At the PBEsol on r²SCAN geometries level, the recoil ejection of Ru from the surface of surface obtained by adding 1.3 O atoms per nm² to bare Ru(0001) (Ru kicked along the outward surface normal, bonded to the surface by 9 Ru-Ru and 1 Ru-O bonds, 1.09 Å beneath the topmost atom, 0.76 nm² supercell, T = 0 K) (remark: the same calculation in r2SCAN missed its lab check on differences between elements' cohesive energies) shows a ΔE for removal of neutral Ru to infinity (all atoms frozen) of 10.05 eV.
According to RPBE on rescaled rev-vdW-DF2 geometries, atomic F on the Si/Ti-terminated C54-TiSi2(131) surface (a < b < c, areal density 1.4 F nm⁻², lowest-energy site) (remark: the same calculation in rev-vdW-DF2 missed its lab check on pure metals) has an energy of HF(g) → adsorbed F + ½ H<sub>2</sub>(g), negative if exothermic of -1.83 eV.
At the LAK on r²SCAN geometries level, an In atom (neighbours O at 2.06, 2.09, 2.10, 2.15 and 2.28 Å; nearest metal Zn at 2.66 Å; 4.02 Å from the defect) at an O vacancy with one H 2.8 Å away (charge 0; as H on metal; the missing O was bonded to 2 In, 1 Ga and 1 Zn; the metals nearest to the vacant site are In at 1.2 Å, Zn at 1.9 Å, Ga at 2.5 Å, In at 3.2 Å and Zn at 3.4 Å) in In-Ga-Zn oxide (amorphous, 1:3:6 metal atomic ratio) (remark: a learned potential made the glass; it may ionize in a larger cell; this form is never the stable one in HSE06) shows an atomic s spin population ρ<sub>s</sub> in the PAW sphere of 0.004 electrons, a p contribution to the atom's net spin in its projector augmented-wave (PAW) sphere of 0.001 electrons and a n<sub>d</sub>↑ − n<sub>d</sub>↓ in the atom's PAW sphere of 0.001 electrons.
According to TASK on r²SCAN geometries, Si-doped AlSb (F-43m, 2.7×10²⁰ cm⁻³, 1.56% of Sb sites substituted) (regular array of uncharged dopant atoms, r2SCAN+rVV10-optimized cell of the undoped host, spin-orbit effects omitted) (remark: not checked against measurements) has a ΔE<sub>VBM</sub> (doped minus undoped, host cores aligned) of 0.045 eV, a valence-band-edge spectral weight after doping of 98 %, a silicon character of the valence band edge of 1.6 %, a doping-induced conduction band edge shift (aligned at the host cores) of 0.019 eV, an unfolded spectral weight of the conduction band minimum of 100 % and a Si character at the bottom of the conduction band of 0.4 %.
According to r2SCAN meta-GGA, a complex of S replacing O and C replacing O (S<sub>O</sub>–C<sub>O</sub>) in β-gallium oxide [C2/m] (net charge 0, at the O lattice position having 3 Ga atoms 1.84 to 1.94 Å away) has a 2-atom average of the O net atomic charge (Bader) at 3.7 Å from the defect center of -1.30 e.
According to HSE06-D3(BJ)//r²SCAN+rVV10, the etch step *GaF2 + *N + HF(g) + H2O(g) → *GaF2-F + *N-H + H2O(g), where F is shared with Ga (HF splitting its H-F bond over GaF2 and N, with H2O as the proton's relay) on GaN(0001) with F:Ga(top) = 3:4 (1.05 nm² surface cell) (remark: not checked against measurements; other bonds change too; the polar slab has an unscreened field) has a ΔE<sub>rxn</sub> (separated reactants → separated products) of -0.64 eV.
According to r²SCAN+rVV10, the reaction SiH2Cl2(g) → SiH2Cl* + Cl* (dissociative adsorption) at two top atoms that face each other across a trough (bare Si and bare Si) on otherwise H-covered Si(110) (1.25 nm² cell) (remark: not checked against measurements) has a pre-reaction adsorption energy, negative when bound of -0.30 eV and a reaction energy ΔE, separated reactants → product of -2.32 eV.
At the r²SCAN on HSE06 geometries level, a complex of C replacing N and C replacing B (C<sub>N</sub>–C<sub>B</sub>) in hexagonal boron nitride (at the measured lattice, charge -1, spin 1/2, about C2v symmetry, nucleus: B with 3 N at 1.42 to 1.45 Å, 4.35 Å from the atom with the most spin, mean of 2 alike) shows a boron-11 quadrupole coupling constant (QCC) of 3.64 MHz and a site spin magnetisation (Voronoi-cell integration) of 0.019 electrons.
According to HISS, C_O + H near the interface of amorphous SiO<sub>2</sub> on amorphous InGaZnO<sub>4</sub> (6.4 Å from interface 2 on the amorphous InGaZnO<sub>4</sub> side) (remark: one site in one model; one charge is only metastable; the glass itself may hold the carrier; includes a wider rearrangement of the stack; an unsure charge correction; its depth differs with its charge; the same calculation in HSE06 missed its lab check) has a +6/+5 trap level above the valence band edge of amorphous InGaZnO<sub>4</sub> of -0.69 eV and a +5/+3 trap level above the valence band edge of amorphous InGaZnO<sub>4</sub> of 3.69 eV.
According to r²SCAN+rVV10//rev-vdW-DF2, CH2CH2I adsorbed on Ir(111) precovered with 1.9 (EtCp) per nm² (1.61 nm² cell) (remark: the same calculation in rev-vdW-DF2 missed its lab check on clean surfaces) has an energy of formation from CH<sub>4</sub>(g), HI(g) and H<sub>2</sub>(g) of 0.68 eV.
At the PBE0-D3(BJ)/SMD//B3LYP-D4 level, the bond-cleaving attack of water, assisted by H<sub>3</sub>PO<sub>4</sub>, on the Si–N bond of the SiON cluster model Si(OSiH<sub>3</sub>)(NH<sub>2</sub>)<sub>2</sub>-NHSiH<sub>3</sub> in the aqueous phase (plus 3 explicit H2O, etchant conc. 1 M, proceeding associatively) (remark: this method missed its lab check; the change with temperature is unreliable; probably overstates the barrier, as another protonated group would leave first; another of the molecules may react from a side branch more easily; ωB97M-V's Si-N barriers are far below those from measured etch rates) shows a lg(k/s⁻¹) per bond from Eyring theory at 80 °C and c(etchant) = 1 mol/L of 3.7 and a lg(k/s⁻¹) per bond from Eyring theory at 160 °C and c(etchant) = 1 mol/L of 5.3.
At the r²SCAN+rVV10 level, W at the coincidence interface of Ir(111) with two sheets of graphene (solute coverage of one atom per 0.83 nm², surface unit cells matched 13:16, relative rotation 13.9°, -0.5% and -0.5% strain on graphene) (remark: the same calculation in r2SCAN missed its lab check; an idealized interface, with no sites tried inside the graphene) shows a W<sub>sep</sub>(with solute) − W<sub>sep</sub>(clean) per solute atom (Rice-Wang, solute on the graphene fracture surface) of 9.40 eV and a change in the ideal work of adhesion per unit area, solute on the graphene fracture surface of 1.82 J/m^2.
According to DD-r²SCAN, a complex of a H interstitial and Mg replacing Hf (H<sub>i</sub>–Mg<sub>Hf</sub>) in monoclinic hafnium oxide (total magnetic moment 1 μB for q = -2 and 0 μB for q = -3, metastable configuration at q = -2) (remark: one charge is never the lowest (negative U); the pair isn't bound at some charges; one vibration describes it poorly; the carrier changes its orbital on the way; from an extrapolated curve; such barriers missed their lab check, and real ones can be far lower) has a classical thermal barrier for electron capture from the 1D configuration-coordinate model, starting charge state -2 of 0.14 eV.
According to HSE06//r²SCAN+rVV10, fluorinated rutile GeO2(110), with 5.6 terminal F and 5.6 bridging F per nm², after adsorbing 7.5 HF per nm² (1.07 nm² cell) (remark: a rebuilt layer, which a real surface needn't reach; sensitive to the slab's thickness) has a surface-modification-induced change in vacuum level relative to the electrostatic potential at the slab center of -0.55 eV.
At the r²SCAN+rVV10 level, the band of the O-H stretch of weakly hydrogen-bonded OH bonded to Ga and In (one mode per cell) at the reacting site after the step O-H* + O-SiMe2(NMe2)* → (O)2SiMe2* + HNMe2 (earlier: SiMe2(NMe2)2 binds at O-H and loses NMe2 as HNMe2) on amorphous InGaZnO<sub>4</sub> with a surface OH density of 6.9 nm⁻² (cell area 1.2 nm²) (remark: one small patch, and a learned potential made the glass; the product may have lower forms) shows an average length of the bonds undergoing the stretching vibration of 0.968 Å, a Cartesian spring constant between the bonded atoms along the internuclear axis of 46.7 eV/Å² and a hydrogen-to-carbon distance in the hydrogen bond of 2.50 Å.
According to ωB97M-V/SMD//B3LYP-D4, the Si(OSiH<sub>3</sub>)(OH)F-OSiH<sub>3</sub> + HF<sub>2</sub>⁻ + NH<sub>4</sub>⁺ reaction (aqueous, Si-O cleavage, SiO<sub>2</sub> cluster model) (3 additional explicit water molecules, 1 M preassociated etchant, associative pathway) (remark: this method missed its lab check; the vibrations don't confirm a saddle) has an electronic energy change from the isolated reactants to transition state 2 (hydrogen transfer) of -41.2 kJ/mol.
According to PBEsol on HSE06 geometries, a Mo interstitial (Mo<sub>i</sub>) in 4H-silicon carbide (4H polytype, charge +2, spin 1, about Cs symmetry, nucleus: Si with 4 C at 1.76 to 2.04 Å and 1 Mo at 2.24 Å, 2.24 Å from the atom with the most spin, mean of 2 alike) (remark: the ground state is unsure; the isotropic part lacks core polarization) has an isotropic HFCC of ²⁹Si of 5.15 MHz and an A<sub>dip</sub>(²⁹Si) (A∥ = A<sub>iso</sub> + 2A_dip) of 1.15 MHz.
At the r2SCAN meta-GGA level, a H interstitial (H<sub>i</sub>) in sphalerite (zinc sulfide) (charge -1, atom: Zn with 1 H at 1.78 Å, 4 S at 2.35 to 2.67 Å and 1 Zn at 2.99 Å, 1.8 Å from the defect) shows a net Bader charge on Zn in the ground state of 0.95 e and a shift in the QTAIM atomic charge of Zn from its value in the defect-free crystal of 0.01 e.
According to RPBE//r²SCAN+rVV10, the reaction InMe2* → InMe* + Me* (further dissociation; following InMe3 → InMe2* + Me*; the grafted In is bonded to two Ge of the surface) on uncovered Ge(100)-p(2×2) with buckled surface dimers (1.28 nm² surface cell) (remark: not checked against measurements) has a forward activation energy of 0.37 eV and a reverse barrier of 0.99 eV.
At the HSE06 on r²SCAN+rVV10 geometries level, Ca+Hf co-substituted Al<sub>0.75</sub>Sc<sub>0.25</sub>N in the zinc blende structure (cation site fractions: Ca 4.17%, Hf 4.17%) (fully relaxed, single Al<sub>32</sub>Sc<sub>12</sub>Hf<sub>2</sub>Ca<sub>2</sub>N<sub>48</sub> SQS) (remark: not checked against measurements) shows an E<sub>VBM</sub> − E<sub>VBM</sub>(wurtzite), aligned at the anions of 0.12 eV and a conduction band minimum relative to that of the wurtzite phase, anion-aligned of -0.54 eV.
At the DD-PBE0 on r²SCAN geometries level, one additional Rh atom in a densified amorphous SiO<sub>2</sub> network (charge: +1, configurational average over supercells) (remark: not checked against measurements; the glass is a bond-switching model) shows a migration barrier over 10 Å from the lowest-energy site of 1.00 eV.
At the r²SCAN+rVV10 level, a single Bi adatom on the Nb(110) surface shows a nearest-neighbor Nb distance at the lowest-energy site of 2.85 Å, an elevation above the unadsorbed surface's outermost atom at the energetically lowest site of 2.25 Å, a QTAIM (Bader) charge at the minimum-energy site of -0.59 e and an unsigned Hirshfeld spin moment of the adatom in its ground-state adsorption site of 0.00 μ_B.
At the LC-ωPBE-D3(BJ)/SMD//B3LYP-D4 level, the aqueous cleavage of the In-O bond of In(OH)2(H2O)-OSi(OH)3 (a cluster model of a silicate of In) by H3PO4 (3 further explicit waters, etchant at 1 mol/L, a path on which the metal first binds the new group) (remark: this method missed its lab check; the metal has fewer neighbors than in many solids, so may react far more easily than its film; the metal may hold too few waters; ωB97M-V's barriers on metals are below measured ones; forms with a further bridge, which can be much lower, were left out) shows a Gibbs free energy barrier at 25 °C (largest rise from the reactants or any preceding minimum) of 50.8 kJ/mol and a lg(k/s⁻¹) per bond from Eyring theory at 25 °C and c(etchant) = 1 mol/L of 3.9.
At the r²SCAN+rVV10 with PBEsol's Born charges and ε∞ level, perovskite BaTiO3 with 4 La for Ba and 4 Ga for Ti in 8 formula units (one quasi-random cell, stress-free, space group Cc, pseudocubic axes a ≤ b ≤ c, single domain at 0 K and fixed strain) (remark: this method missed its lab check) shows an effective dielectric constant along the b axis over a ±1 MV/cm field range of 72.1, an induced polarization along b at 1 MV/cm (stiffer sense) of 5.92 μC/cm², an energy-storage density W at E = 1 MV/cm (E ∥ b, stiffer polarity) of 2.79 J/cm³, a change in polarization on applying 1 MV/cm along the softer of the ±b directions of 6.67 μC/cm² and a dielectric energy density at 1 MV/cm applied in the more easily polarised sense of the b axis of 3.21 J/cm³.
According to B2GP-PLYP-D3(BJ)//ωB97X-D3(BJ), the gas-phase dissociation Se(NH2)(OtBu) → Se(OtBu) + NH2 (remark: not checked against measurements) has a BDE(0 K) of 2.48 eV.
According to r2SCAN meta-GGA, Si at the Σ3 (112)[1-10] coherent twin boundary in bcc W (W-site substitution, solute areal density 2.71 nm⁻²) has a minimum Si-W distance of 2.64 Å, a q<sub>Bader</sub>(Si solute) of -0.42 e and a grain boundary expansion relative to the clean boundary, measured along the boundary normal of -0.08 Å.
At the HSE06 hybrid DFT level, Ge on Y's site next to interstitial O in cubic Y2O3 [Ia-3] (charge 0, spin 1/2, on the Y site with 6 O at a mean 2.28 Å, about C1 symmetry, nucleus: O with 1 Ge at 1.75 Å and 3 Y at 2.43 to 3.03 Å, 2.19 Å from the atom with the most spin) (remark: this charge is never the stable one) shows a l = 1 component of the spin population in the atom's PAW sphere of 0.119 electrons.
According to ωB97M-V/SMD//B3LYP-D4, the first transition state in the aqueous cleavage of the Ga-N bond of Ga(OH)F(H2O)-NHGa(OH)2(H2O) (a cluster model of GaN) by H2O2 (keeping its O-O bond) (3 further explicit waters, etchant at 1 mol/L, a path on which the metal first binds the new group; at this point: Ga-O forms and H transfer) has a Ga-N Wiberg bond order (bond to the leaving group) of 0.52, an IAO charge on the central Ga atom of 1.36 e, an IAO charge on the leaving N of -0.96 e and a forming-bond Ga–O Wiberg index of 0.30.
At the HSE06 hybrid DFT level, an adatom of Cr on free-standing monolayer 1T-SnS2 (remark: such sites, shapes and spins missed their lab check) shows a height of the Cr atom above the outermost atomic plane (q = +1) of 0.43 Å, a Bader net charge on chromium in charge state +1 of 1.16 e, a total spin magnetization for charge state 0 of 4 μ_B, a shortest Cr–S bond length, charge state 0 of 2.38 Å, a height of the Cr atom above the outermost atomic plane (q = 0) of 0.48 Å and a Bader net charge on chromium in charge state 0 of 1.00 e.
At the r2SCAN meta-GGA level, an O atom (bonded to 1 In, 1 Ga and 2 Zn; 2.63 Å from the defect) at an O vacancy holding one H (charge -1; as H on metal; the missing O was bonded to 1 Ga and 2 Zn; nearest metals Zn at 1.6 Å, Ga at 1.7 Å, Zn at 2.1 Å, Zn at 3.2 Å and Ga at 3.3 Å) in In-Ga-Zn oxide (amorphous, 1:1:2 metal atomic ratio) (remark: not checked against measurements; a learned potential made the glass; it may ionize in a larger cell; metals trap two of the electrons, and in HSE06 such forms are almost never as stable as charge +1; without the cell's charged background, about 0.2 eV higher per unit of positive charge; with the core hole its sign may differ) shows an O 1s BE shift (initial state only) vs. mean O BE of the defect-free film of -0.33 eV and a ΔE<sub>B</sub>(O 1s, initial state) with respect to the same site in the defect-free cell of -0.23 eV.
At the ωB97M-V//ωB97X-D3(BJ) level, the gas-phase dissociative electron attachment e⁻ + SePh2 → SePh⁻ + Ph (remark: not checked against measurements) shows a 0 K thermochemical threshold energy of 0.87 eV.
According to r²SCAN+rVV10, RuCp2 adsorbed on bare WC(0001), ending in W (molecular adsorbate, areal density 1.14 nm⁻²) (remark: partly dissociated, with a bond stretched by over 18%) has a deformation energy of the surface of 0.38 eV, a distortion energy of the adsorbate, E<sub>dist</sub>,ads of 8.92 eV, an interaction energy of adsorbate and substrate frozen in their adsorbed geometries of -12.73 eV and an E<sub>ads</sub>,nl (nonlocal dispersion part of the adsorption energy) of -1.18 eV.